First-principles data

Crystal; Symmetry; System; Method; Remark; Result
Ta3Be2; P4/mbm; r2SCAN-relaxed structure; HSE06 + Boltzmann transport with a constant mean free path; not checked against measurements; "transverse orbital magnetoresistance Δρ/ρ (averaged over three axes, with field times mean free path at 100 T nm) 0.75 %; transverse orbital magnetoresistance Δρ/ρ (averaged over three axes, with field times mean free path at 1000 T nm) 25 %; longitudinal orbital magnetoresistance Δρ/ρ (averaged over three axes, with field times mean free path at 100 T nm) 0.28 %; longitudinal orbital magnetoresistance Δρ/ρ (averaged over three axes, with field times mean free path at 1000 T nm) 7.3 %"
In_3/α-cristobalite SiO2(101), F coverage 4.9 per nm²; -; lowest-energy structure found, unreacted with the surface; r²SCAN+rVV10; "this method missed its lab check; rests on an intact structure that is metastable against reacting with the surface"; "binding energy per atom against isolated adatoms (positive if bound) 0.89 eV; energy to detach one atom as an isolated adatom 1.49 eV; binding energy per atom against free atoms (positive if bound) 1.18 eV"
V_O-2H complex in a-InGaZnO with In:Ga:Zn = 1:3:6; -; mean over sites, Fermi level at the conduction band minimum, against ½O2 and ½H2; DD-PBE0; "a learned potential made the glass; not checked against measurements"; "formation energy (charge +2) 4.11 eV; formation energy (charge 0) 3.70 eV"
AlCl3 adsorbed on Al/Ni-terminated NiAl(110); -; -; r²SCAN+rVV10//rev-vdW-DF2; the same calculation in rev-vdW-DF2 missed its lab check; "adsorption energy (negative if bound) -1.83 eV; formation energy (against Al(s), HCl(g) and H2(g)) -4.95 eV"
alpha-Si3N4; P31c; Sb on Si's site, on the 6c site with 4 N neighbours at a mean 1.74 Å; DD-RSH-CAM; this charge state isn't settled; "distance from the Sb atom to its nearest neighbour, N (charge +1) 1.91 Å; displacement of the Sb atom from the lattice site (charge +1) 0.09 Å; distance from the Sb atom to its nearest neighbour, N (charge -1) 2.05 Å; displacement of the Sb atom from the lattice site (charge -1) 1.66 Å; distance from the Sb atom to its nearest neighbour, N (charge -2) 2.06 Å; displacement of the Sb atom from the lattice site (charge -2) 1.71 Å"
fourth intermediate in the aqueous cleavage of the Si-O bond of SiF3-OB(OH)3⁻ (a cluster model of borosilicate glass) by water (helped by H3PO4); -; "3 further explicit waters, etchant at 1 mol/L, associative path; at this point: adduct"; ωB97M-V/SMD//B3LYP-D4; -; "Si-O Wiberg bond order (bond to the leaving group) 0.42; intrinsic atomic orbital charge on the central Si 1.96 e; intrinsic atomic orbital charge on the leaving O -0.74 e"
wurtzite AlN; P63mc; substitutional tin on the aluminum site (Sn_Al), q = +1, defect density 1×10²⁰ cm⁻³, without phonon-carrier scattering, orientational average; PBEsol (partly with r²SCAN force constants) + T-matrix and Boltzmann transport; "the same calculation in r2SCAN missed its lab check on dopants that give free carriers; the defect's scattering is probably a little low"; lattice thermal conductivity at 300 K (with only the defect's force-constant change) 251 W/(m K)
amorphous silicon oxycarbide with 9% C and no H (modelled as Si42C10O64); -; reaction Si-C + NH3 → Si-NH2 + H-C of one molecule with one Si-C bond, at one 2.05 Å bond picked for a low transition state, with the attacked Si bonded to 2 O and 2 C, and the leaving C to 4 Si at angles of 100°, 101° and 113° to the bond, before the molecule comes; r²SCAN+rVV10; the glass is a bond-switching model; "Bader charge of the attacked Si 2.95 e; Bader charge of the leaving C -2.66 e"